Simulation summary

Compound	System	Theory	Remark	Result
clean Ag(111) single-crystal surface	ordered monolayer of the phosphonic acid C12H11O3P (R-PO(OH)2 → RPO3H* + ½ H2, R = biphenyl-4-yl), coverage 3.97 molecules nm⁻², 2 per surface cell	rev-vdW-DF2	not checked against measurements	grafting energy per molecule from the vapour onto the ungrafted surface (favourable when negative) -1.72 eV; areal reaction energy ΔE/A (uncoated surface and gas as reference, ΔE < 0 favorable) -6.8 eV/nm²; Φ_bare 4.80 eV
bare monoclinic HfO2(001) substrate	ordered monolayer of the carboxylic acid C13H10O2 (R-COOH → RCOO* + H*, R = biphenyl-4-yl, H* on a surface anion), coverage 3.79 molecules nm⁻², 2 per surface cell	BEEF-vdW on rev-vdW-DF2 geometries	not checked against measurements; the surface may rebuild to a lower form; includes a rearrangement of the surface	grafting energy per molecule from the vapour onto the ungrafted surface (favourable when negative) -2.29 eV